Within DFT-r2SCAN, monoclinic Ge4S2SeTe (Pm) is found to have a hole mass (harmonic mean over directions) of 0.290 m_e.

monoclinic GeZr2O6 (C2) (+1.5% strain applied along the [001] axis) was studied in DFT-PBE (remark: doubtful), where its hole mass (harmonic mean over directions) equals 3.906 m_e.

rhombohedral ScY2LaO6 (R3) was studied in AM05, where its hole mass (harmonic mean over directions) equals 1.671 m_e.

Within DFT-PBEsol, tetragonal Al2YScO6 (P4/mmm) is found to have a hole mass (harmonic mean over directions) of 0.682 m_e.

trigonal ordered Sn0.125Si0.875C (P3m1) was studied in DFT (LDA), where its hole mass (harmonic mean over directions) equals 0.625 m_e.

Within GLLB-SC, a two-dimensional crystal of ordered W0.5Mo0.5Te2 (uniaxial strain of +1.5% parallel to the shortest primitive vector) is found to have a hole mass (harmonic mean over directions) of 0.498 m_e.

Within DFT-PBEsol, CdHgZnTe3 (Imm2) (-1.5% biaxial strain in the (001) plane) (remark: doubtful: the gap is so narrow that the bands may be inverted) is found to have a hole mass (harmonic mean over directions) of 0.068 m_e.

Within DFT-PBEsol, hexagonal AlCdY3S7 (P6_3) (+1.5% biaxial strain parallel to (0001), zero out-of-plane strain) (remark: doubtful) is found to have a hole mass (harmonic mean over directions) of 0.831 m_e.

A two-dimensional crystal of MoTe2 (+1% in-plane biaxial strain) was studied in MS2, where its hole mass (harmonic mean over directions) equals 0.638 m_e, its energy relative to the unstrained cell equals 2.361 meV/atom and its mean in-plane stress, positive in tension equals 1.071 N/m.

Within DFT-PBE, ε-V4Ag2O11 (uniaxially strained by +3% along [001], zero transverse strain) (remark: doubtful) is found to have a hole mass (harmonic mean over directions) of 1.976 m_e.

In5AlP5As (P3m1) (+2.4% uniaxial strain along [1-100]) was studied in PBE+D4, where its hole mass (harmonic mean over directions) equals 0.138 m_e.

stishovite (SiO2) (P4_2/mnm) (at 8 GPa) was studied in DFT-r2SCAN, where its hole mass (harmonic mean over directions) equals 1.221 m_e.

Within DFT-PBEsol, orthorhombic ordered Sn0.5Si0.5O2 (Cmmm) (with the lattice vectors of GeSiO4) is found to have a hole mass (harmonic mean over directions) of 1.181 m_e.

Within GFN1-xTB (tight binding), trigonal WSeS (P-3m1) is found to have a hole mass (harmonic mean over directions) of 1.015 m_e.

Sn3GeO8 (C2/m) was studied in DFT-PBEsol (remark: doubtful: the gap is so narrow that the bands may be inverted), where its hole mass (harmonic mean over directions) equals 1.577 m_e.

trigonal ordered GaTe0.25Se0.75 (P3m1) (-0.75% strain applied along the [1-100] axis) was studied in PBE+D4, where its hole mass (harmonic mean over directions) equals 0.152 m_e.

Within DFT-PBE, rhombohedral Mn2PCl (R-3m) is found to have a hole mass (harmonic mean over directions) of 0.796 m_e and a largest spin moment on one atom of 3.677 μB.

Within DFT (LDA), hexagonal B2NAs (P-6m2) (with the lattice vectors of B2NP) (remark: doubtful: the gap is so narrow that the bands may be inverted) is found to have a hole mass (harmonic mean over directions) of 0.042 m_e.

monoclinic Al6P5As (Cm) (with the lattice vectors of Ga6P5As) was studied in DFT-r2SCAN, where its hole mass (harmonic mean over directions) equals 0.393 m_e.

rhombohedral AlInCu2O4 (R-3m) was studied in DFT-PBE (remark: doubtful), where its hole mass (harmonic mean over directions) equals 2.241 m_e.

Within DFT-PBEsol, tetragonal TiZrBa2O6 (P4/mmm) (remark: doubtful) is found to have a hole mass (harmonic mean over directions) of 1.181 m_e.

YInAlN3 (P3m1) (-1% biaxial strain in the (0001) plane) was studied in DFT-r2SCAN, where its hole mass (harmonic mean over directions) equals 0.728 m_e.

beta-GaSe (P6_3/mmc) ([1-100], [0001] shear strain component = +3.38%) was studied in DFT (LDA), where its hole mass (harmonic mean over directions) equals 0.193 m_e, its energy relative to the unstrained cell equals 0.771 meV/atom and its shear stress equals 0.296 GPa. As measured, unstrained GaSe (hexagonal, P63/mmc) has a hole mass of 0.8 m_e (in the basal plane).

Within revTPSS, Na2FeO3 (Cmc21) (+1% biaxial strain in the (001) plane, other dimensions held) is found to have a hole mass (harmonic mean over directions) of 2.033 m_e and a largest spin moment on one atom of 2.755 μB.